ZrTi2InB (P2/m, No. 10), niobium incorporated on the zirconium sublattice, 1/6 substitution by r2SCAN meta-GGA -> substitutional energy 0.55 eV
MgCd7SSe7 (P3m1, No. 156), zinc incorporated on the cadmium sublattice (site 6 of 7), 1/21 substitution by GGA-PBEsol -> substitutional energy -0.15 eV
LiVN2 (I-42d, No. 122), zinc incorporated on the lithium sublattice, 1/8 substitution by r2SCAN meta-GGA -> substitutional energy 1.18 eV
TiMoNi4Si9 (Cm, No. 8), cobalt incorporated on the nickel sublattice (site 4 of 4), 1/12 substitution by r2SCAN meta-GGA -> substitutional energy -0.41 eV
zincblende Si0.5Ge0.5 (F-43m, No. 216), rhenium incorporated on the silicon sublattice, 1/27 substitution by vdW-DF-cx (remark: doubtful: it includes the strain energy of another functional's geometry) -> substitutional energy 3.52 eV
Ti6AuGa5 (Immm, No. 71), tantalum incorporated on the titanium sublattice (next to 2 Au, 6 Ga and 4 Ti), 1/18 substitution by HSE06 hybrid DFT (remark: doubtful: it includes the strain energy of another functional's geometry) -> substitutional energy 0.42 eV
MAX-phase Mo2GaC, ruthenium incorporated on the molybdenum sublattice, 1/16 substitution by r2SCAN-L (remark: doubtful: it includes the strain energy of another functional's geometry) -> substitutional energy 0.68 eV
TaRhSi (Pnma, No. 62), niobium incorporated on the tantalum sublattice, 1/8 substitution by HSE06 hybrid DFT -> substitutional energy -0.12 eV
MgCN2 (R-3m, No. 166), bismuth incorporated on the magnesium sublattice, 1/8 substitution by r2SCAN meta-GGA -> substitutional energy 6.84 eV
Ag7Al3 (P-1, No. 2), lead incorporated on the aluminum sublattice (next to 12 Ag), 1/9 substitution by HSE06 hybrid DFT -> substitutional energy 0.70 eV
SnSTe (R3m, No. 160), hafnium incorporated on the tin sublattice (3-fold site), 1/8 substitution by r2SCAN meta-GGA -> substitutional energy -2.83 eV
Sn3PO4F3 (R3, No. 146), arsenic incorporated on the phosphorus sublattice, 1/4 substitution by HSE06 hybrid DFT -> substitutional energy 4.00 eV
Sc2Rh5CuB2 (P4/mbm, No. 127), carbon incorporated on the boron sublattice, 1/8 substitution by PET-OMat-S (machine-learned potential) -> substitutional energy 1.74 eV
SrPtGa (P-6m2, No. 187), mercury incorporated on the gallium sublattice, 1/8 substitution by SCAN (remark: doubtful: it includes the strain energy of another functional's geometry) -> substitutional energy 0.69 eV
TiCu8 (I4/mmm, No. 139), manganese incorporated on the copper sublattice (next to 10 Cu and 2 Ti), 1/24 substitution by GGA-PBEsol -> substitutional energy 0.20 eV
HfTi2SiC4 (P3m1, No. 156), indium incorporated on the titanium sublattice (site 1 of 2), 1/8 substitution by HSE06 hybrid DFT -> substitutional energy 4.34 eV
Fe3Si (Fm-3m, No. 225), chromium incorporated on the silicon sublattice, 1/8 substitution by SevenNet-0 (machine-learned potential) -> substitutional energy 1.42 eV
ZrRh2Cu (P4/mmm, No. 123), zinc incorporated on the copper sublattice, 1/8 substitution by GGA-PBEsol -> substitutional energy -0.80 eV
Ba5In2Sn (Fmmm, No. 69), antimony incorporated on the tin sublattice, 1/4 substitution by GGA-PBEsol -> substitutional energy -0.99 eV
Pa3As4 (I-43d, No. 220), tin incorporated on the arsenic sublattice, 1/16 substitution by r2SCAN meta-GGA -> substitutional energy 2.04 eV
Zr4Bi2Sb (I-42d, No. 122), phosphorus incorporated on the antimony sublattice, 1/4 substitution by PET-OMat-S (machine-learned potential) (remark: doubtful: the cell isn't fully relaxed) -> substitutional energy -0.90 eV
A15 Nb3Ir, lutetium incorporated on the niobium sublattice, 1/24 substitution by HSE06 hybrid DFT (remark: doubtful: it includes the strain energy of another functional's geometry) -> substitutional energy 1.05 eV
In3Ga3P4As2 (P1, No. 1), tin incorporated on the arsenic sublattice (site 1 of 2), 1/6 substitution by r2SCAN meta-GGA -> substitutional energy 2.13 eV
Ba6Ag5Ga (C2/m, No. 12), indium incorporated on the silver sublattice (site 3 of 3), 1/10 substitution by PET-OMAD-S (machine-learned potential) -> substitutional energy -0.45 eV
ZnGePAs (Cc, No. 9), tellurium incorporated on the phosphorus sublattice, 1/8 substitution by r2SCAN+D3(BJ)-ATM+SOC (remark: doubtful: it includes the strain energy of another functional's geometry) -> substitutional energy 1.28 eV
CaF2 (Fm-3m, No. 225), tellurium incorporated on the calcium sublattice, 1/8 substitution by r2SCAN+rVV10 -> substitutional energy 10.36 eV
SrRh6GeAs3 (P-6m2, No. 187), tin incorporated on the arsenic sublattice, 1/9 substitution by GGA-PBEsol -> substitutional energy 0.53 eV
Na2AuSb (Cmcm, No. 63), phosphorus incorporated on the antimony sublattice, 1/8 substitution by GGA-PBEsol -> substitutional energy 0.00 eV
WZn6 (Fm-3m), Mg substituting for Zn, 1 in 24 by GGA-PBEsol -> substitutional energy 0.28 eV
BaAg2BSe4 (I-42m, No. 121), aluminum incorporated on the boron sublattice, 1/4 substitution by PET-MAD-S 1.6 (machine-learned potential) -> substitutional energy -2.05 eV
beta-PbO2 (P42/mnm), Ga substituting for Pb, 1 in 8 by GGA-PBEsol -> substitutional energy -0.48 eV
SrRu2SiP (I4mm, No. 107), cobalt incorporated on the ruthenium sublattice, 1/10 substitution by HSE06 hybrid DFT -> substitutional energy 1.14 eV